{"formula": "(-111) facet of monoclinic HfO2 bearing 2.3 terminal and 6.9 bridging chlorine atoms per square nanometer", "case": "reaction Cl* + HfCp(NMe2)3 → NMe2* + Hf(C5H5)Cl(NMe2)2 (HfCp(NMe2)3 = (cyclopentadienyl)tris(dimethylamido)hafnium), cell footprint 1.31 nm², gas pressure set to 10 Pa", "xc": "transition-state theory on rev-vdW-DF2//r²SCAN+rVV10", "remark": "this method missed its lab check on sticking probabilities; includes the strain of a crowded layer", "log10 of the net rate per site in s⁻¹ at 150 °C, ignoring competing reactions": -19.9, "log10 of the net rate per site in s⁻¹ at 250 °C, ignoring competing reactions": -16.9, "log10 of the net rate per site in s⁻¹ at 350 °C, ignoring competing reactions": -14.8, "log10 of the net rate per site in s⁻¹ at 450 °C, ignoring competing reactions": -13.3}
{"formula": "clean W(110) surface", "case": "reaction MoCl5 → MoCl5* (between the inhibitors) at a full inhibitor layer of FC6H4NH2 (bound by FC6H4NH2 → C6H5NF* + ½ H2; 2.7 per nm²), 1.48 nm² supercell", "xc": "r²SCAN+rVV10", "remark": "not checked against measurements; the inhibitors move aside, over an unknown barrier; the top may be a constrained point on the way into the layer", "transition-state energy referenced to the reactants at infinite separation [eV]": -0.34}
{"formula": "disordered RuO2 layer on Ru(0001), with 3.8 OH per nm² (a model of ruthenium's native oxide), carrying the product of O-H* + RuO4 → O-RuO3(OH)*", "case": "reaction RuO3(OH)* + H2 → (RuO3(OH)·H2)* (with its H-H bond parted), cell footprint 1.57 nm², gas pressure set to 10 Pa", "xc": "transition-state theory on rev-vdW-DF2//r²SCAN+rVV10", "remark": "not checked against measurements; its electronic state is in doubt; one patch of a glass that a learned potential made; the reference surface relaxed to a lower form; the surface rearranged as it relaxed", "Arrhenius activation energy at 250 °C, relative to the adsorbed state [eV]": 0.81, "log10[k(250 °C)/s⁻¹] for the adsorbed precursor state reacting": 4.7, "lg(k_rev/s⁻¹), T = 250 °C": -9.8, "log10 of the reaction probability per surface collision at 250 °C": -11.4}
{"formula": "clean Mo(110) surface", "case": "reaction MoCl5 → MoCl4* + Cl* at a full inhibitor layer of FC6H4NH2 (bound by FC6H4NH2 → C6H5NF* + ½ H2; 2.6 per nm²), less one molecule per cell,, 1.54 nm² supercell", "xc": "optB88-vdW//r²SCAN+rVV10", "remark": "not checked against measurements; its electronic state is in doubt", "transition-state energy referenced to the reactants at infinite separation [eV]": -4.37, "activation energy from the adsorbed state [eV]": 0.25}
{"formula": "amorphous SiO2 surface bearing 4.1 OH groups per nm²", "case": "bis(hexafluoroacetylacetonato)copper adsorbed on a full inhibitor layer of (dimethylamino)trimethylsilane (bound by SiMe3(NMe2) + H* → SiC3H9* + C2H7N; 2.8 per nm²), less one molecule per cell,, 1.45 nm² supercell", "xc": "optB88-vdW//r²SCAN+rVV10", "remark": "not checked against measurements; one patch of a glass that a learned potential made; the slab has a lower form", "molecular adsorption energy (negative if bound) [eV]": -1.30}
{"formula": "clean Cu(111) surface", "case": "reaction Ru(tmm)(CO)3 → Ru(tmm)(CO)2* + CO* (Ru(tmm)(CO)3 = tricarbonyl(trimethylenemethane)ruthenium) at a full inhibitor layer of isopropanol (bound by iPrOH → C3H7O* + ½ H2; 3.4 per nm²), less one molecule per cell,, cell footprint 1.48 nm², gas pressure set to 10 Pa", "xc": "transition-state theory on optB88-vdW//r²SCAN+rVV10", "remark": "not checked against measurements; from a constrained structure, not a true saddle; the inhibitors move aside, over an unknown barrier; the top may be a constrained point on the way into the layer; with estimated vibrations", "Arrhenius activation energy at 250 °C, relative to the adsorbed state [eV]": 0.25, "log10[k(250 °C)/s⁻¹] for the adsorbed precursor state reacting": 10.2, "lg(k_rev/s⁻¹), T = 250 °C": 4.7, "log10(r_fwd / s⁻¹) per site at 250 °C, reverse reaction neglected": -4.0}
{"formula": "bare TiN(100)", "case": "reaction [C4H9S]* + WOCl4 → Cl* + [C4H9S]WOCl3 at a full inhibitor layer of butanethiol (bound by BuSH → C4H9S* + ½ H2; 5.6 per nm²), 1.78 nm² cell, gas at 10 Pa", "xc": "transition-state theory on rev-vdW-DF2//r²SCAN+rVV10", "remark": "not checked against measurements; from a constrained structure, not a true saddle; the adsorbed precursor is ionized, so this holds only at about one per cell; the reference layer relaxed to a lower form; the top may be a constrained point on the way into the layer; with estimated vibrations", "log10[k(400 °C)/s⁻¹] for the adsorbed precursor state reacting": -4.4}
{"formula": "amorphous Al2O3 surface bearing 7.2 OH groups per nm²", "case": "reaction [C6H5N]H* + MoO2(acac)2 → [C6H5N]MoO2(acac)* + Hacac (MoO2(acac)2 = bis(acetylacetonato)dioxomolybdenum) at a full inhibitor layer of aniline (bound by aniline + OH* → C6H6N* + H2O; 4.5 per nm²), cell footprint 1.11 nm², gas pressure set to 10 Pa", "xc": "transition-state theory on r²SCAN+rVV10", "remark": "not checked against measurements; crowded by its periodic images; from a constrained structure, not a true saddle; one patch of a glass that a learned potential made; the final products' energy is unknown; the slab has a lower form; with estimated vibrations", "log10 of the net rate per site in s⁻¹ at 150 °C, ignoring competing reactions": -51.2, "log10 of the net rate per site in s⁻¹ at 250 °C, ignoring competing reactions": -42.3, "log10 of the net rate per site in s⁻¹ at 350 °C, ignoring competing reactions": -36.2}
{"formula": "β-Si3N4(0001) with 6.0 OH and 6.0 NH per nm², carrying the product of O-H* + Mo(PhEt)2 → O-Mo(PhEt)(PhEt·H)*", "case": "reaction Mo(PhEt)(PhEt·H)* + H2 → MoH(PhEt)* + PhEt·H2, 1.50 nm² supercell", "xc": "r²SCAN+rVV10", "remark": "not checked against measurements; a higher saddle may lie on the way; a lower path may exist; the reference surface relaxed to a lower form; the slab has a lower form; the surface rearranged as it relaxed", "activation energy from the adsorbed state [eV]": 1.05, "transition-state energy referenced to the reactants at infinite separation [eV]": 0.98}
{"formula": "Si(100)-(2×1) with one Si–NH2 and one Si–H per dimer and all Si–NH2 sites along the same edge of the row", "case": "reaction Mo(CO)6 → MoC6O6(NH2)* (in which the surface's Si-N bond parts, with what it took from the surface in brackets), cell footprint 1.18 nm², gas pressure set to 10 Pa", "xc": "transition-state theory on optB88-vdW//r²SCAN+rVV10", "remark": "r2SCAN+rVV10 missed its lab check on sticking probabilities; the product can fall back, so it assumes a further step that takes 1 s; with estimated vibrations", "log10 of the net rate per site in s⁻¹ at 150 °C, ignoring competing reactions": -12.6, "log10 of the net rate per site in s⁻¹ at 250 °C, ignoring competing reactions": -13.2, "log10 of the net rate per site in s⁻¹ at 350 °C, ignoring competing reactions": -13.6, "log10 of the net rate per site in s⁻¹ at 450 °C, ignoring competing reactions": -13.9}
{"formula": "amorphous Si2N2O slab bearing NH2 (1.7 nm⁻²), OH (3.4 nm⁻²) and NH (3.4 nm⁻²)", "case": "reaction O-H* + RuCp2 → O-Ru(C5H5)* + CpH (RuCp2 = bis(cyclopentadienyl)ruthenium), 1.18 nm² supercell", "xc": "r²SCAN+rVV10", "remark": "one patch of a glass that a learned potential made; the slab has a lower form", "QTAIM charge of the reacting H atom at the transition state [e]": 0.31, "QTAIM charge of the reacting Ru atom at the transition state [e]": 0.81}
{"formula": "clean Ru(0001) surface", "case": "reaction HfCl4 → HfCl3* + Cl* at a full inhibitor layer of 1-octanethiol (bound by OctSH → C8H17S* + ½ H2; 5.7 per nm²), less one molecule per cell,, cell footprint 1.57 nm², gas pressure set to 10 Pa", "xc": "transition-state theory on r²SCAN+rVV10", "remark": "not checked against measurements; from a constrained structure, not a true saddle; the reference layer relaxed to a lower form; the top may be a constrained point on the way into the layer; with estimated vibrations", "Arrhenius activation energy at 250 °C, relative to the adsorbed state [eV]": 1.38, "log10 of the forward prefactor in s⁻¹ at 250 °C, with the adsorbed state as the initial state": 12.1, "log10[k(250 °C)/s⁻¹] for the adsorbed precursor state reacting": -1.2, "lg(k_rev/s⁻¹), T = 250 °C": -10.4, "log10 of the reaction probability per surface collision at 250 °C": -15.5}
{"formula": "Si0.5Ge0.5(100)-(2×1), with one H on each dimer atom", "case": "reaction Si-H* + MoF6 → Si-F* + MoHF5, 1.22 nm² cell", "xc": "rev-vdW-DF2//r²SCAN+rVV10", "remark": "r2SCAN+rVV10 missed its lab check on barriers; an electron probably moves on adsorption; one random arrangement of the alloy; the path was followed in a higher electronic state", "activation energy from the adsorbed state [eV]": 0.91}
{"formula": "wurtzite CoO(0001) with 5.7 bridging OH per nm² (a model of cobalt's native oxide)", "case": "reaction Mo(PhEt)2 → Mo(PhEt)* + PhEt (Mo(PhEt)2 = bis(ethylbenzene)molybdenum), 1.40 nm² cell, gas at 10 Pa", "xc": "transition-state theory on HSE06-D3(BJ)//r²SCAN+rVV10", "remark": "not checked against measurements", "kB T² d ln k_des/dT for the gaseous product at 250 °C [eV]": 0.74, "base-10 logarithm of the product desorption rate constant in s⁻¹ at 250 °C": 10.3}
{"formula": "amorphous WO3 with 4.1 OH per nm² (a model of tungsten's native oxide), carrying the product of O-H* + RuCp2 → O-Ru(C5H5)* + CpH", "case": "H2 adsorbed, 1.46 nm² supercell", "xc": "r²SCAN+rVV10", "remark": "one patch of a glass that a learned potential made; the precursor's own reaction is doubtful", "Δμ per cell on adsorption (positive for positive end outward) [e Å]": -0.01, "zero-point vibrational energy correction to E_ads [eV]": 0.04, "harmonic entropy change of adsorption, ΔS_ads(250 °C, 1 bar) [J/(mol K)]": -60}
{"formula": "AlN(0001), with NH2 on three in four of the top Al atoms and NH3 on the rest, carrying the product of N-H* + Mo(NMe2)4 → N-Mo(NMe2)3* + HNMe2", "case": "reaction Mo(NMe2)3* + H2 → MoH(NMe2)2* + HNMe2, 1.00 nm² supercell", "xc": "optB88-vdW//r²SCAN+rVV10", "remark": "not checked against measurements; its electronic state is in doubt; the polar slab has an unscreened field; the precursor's own reaction is doubtful; the reference surface relaxed to a lower form", "activation energy from the adsorbed state [eV]": 1.31, "transition-state energy referenced to the reactants at infinite separation [eV]": 1.18, "net reaction energy with reactants and products at infinite separation [eV]": 0.20}